DFT results

| Formula | Case | Theory | Remark | Transition-state destabilisation relative to the clean surface, both energies referenced to the gas (positive = less stable) [eV] |
|---|---|---|---|---|
| reaction Ru(cod)(CO)3* → Ru(cod)(CO)2* + CO* on Ru(0001) precovered with 10.1 H per nm² | 1.59 nm² cell, cod: 1,5-cyclooctadiene | r²SCAN+rVV10//rev-vdW-DF2 | the same calculation in rev-vdW-DF2 missed its lab check on clean surfaces' barriers; the search may have missed a lower arrangement of the layer; the clean surface's value is doubtful | 0.72 |
| the reaction chd* → cyclo[CH2CHCHCHCHCH]* + H* on Rh(111) precovered with 3.0 CH2CHCH2 per nm² | 1.01 nm² cell, chd: 1,3-cyclohexadiene | r²SCAN+rVV10//rev-vdW-DF2 | the same calculation in rev-vdW-DF2 missed its lab check on clean surfaces' barriers; the barrier may be too high, as the path starts above the reactants' lowest state; the layer rearranges into a higher form than its reference, and a lower one may exist; the slab's lower magnetic state isn't used; the clean surface's value is doubtful | 1.21 |
| reaction Ni(tmeda)Cl2* → Ni(tmeda)Cl* + Cl* on Ni/Si-terminated NiSi(111) precovered with 5.2 Cl per nm² | 1.54 nm² cell, tmeda: tetramethylethylenediamine | optB88-vdW//rev-vdW-DF2 | the same calculation in rev-vdW-DF2 missed its lab check on clean surfaces' barriers; the layer rearranges into a higher form than its reference, and a lower one may exist; the search may have missed a lower arrangement of the layer; it binds differently on the clean surface | 0.87 |
| reaction of adsorbed MoO2I2 with adsorbed B to give adsorbed MoO2I and adsorbed BI on Mo(321) pre-covered with 16.2 B atoms per nm² | 1.11 nm² cell | optB88-vdW//rev-vdW-DF2 | the same calculation in rev-vdW-DF2 missed its lab check on clean surfaces' barriers; the search may have missed a lower arrangement of the layer; the clean surface's value is doubtful | 3.66 |
| N2H4(ad) → NH2NH(ad) + H(ad) on EtCp/Ir(211) (EtCp precoverage 1.6 × 10¹⁴ cm⁻²) | 1.82 nm² cell | RPBE//rev-vdW-DF2 | the clean surface's cell may differ in width | 0.42 |